Computed values

compound, system, theory, remark, result
"freestanding (011)-oriented HfO2 thin film 8 cation layers thick, cut from the ferroelectric orthorhombic Pca2_1 phase", "P ∥ c, 1 × (O → NH) per face, 37 Å² cell", HSE06 on r2SCAN+rVV10 geometries, not checked against measurements; it may have no barrier to the lower form; sensitive to the arrangement of H; only metastable; the k-mesh can miss a band edge, E_vac − E_CBM(bulk) at the positive polar face 0.01 eV; electron affinity of the P− face measured from the bulk E_C 1.38 eV
"m-ZrO2 (-111) slab in vacuum (P21/c, 5 cation layers)", "under -3% biaxial strain, clean surfaces", r2SCAN+rVV10, not checked against measurements; the k-mesh can miss a band edge, average bulk-based EA of the two surfaces 3.14 eV